Calculated properties

tetragonal CuLaOTe [P4/nmm], with the lattice vectors of AcCuOTe by HISS -> lowest zone-centre optic mode frequency (negative when imaginary) 37.71 cm⁻¹
monoclinic ZnBaF5 [C2/c] by GGA-PBEsol -> density ρ 4.043 g/cm³, mean nearest-neighbour distance 2.003 Å, lattice parameter a 9.588 Å, unit-cell parameter b 6.840 Å, c-axis lattice parameter 8.254 Å, β (conventional cell) 115.4 degrees
rhombohedral Au2PtBa3As3 [R32] by r²SCAN (remark: without LO-TO splitting) -> highest phonon wavenumber at q = 0 (without LO–TO splitting) 200 cm⁻¹
monoclinic Ga4As3P [Cm] by r²SCAN -> longitudinal acoustic velocity (polycrystalline average) 5.305 km s⁻¹, transverse elastic wave velocity in the polycrystal 3.124 km s⁻¹, elastic Debye temperature θ_D 367.4 K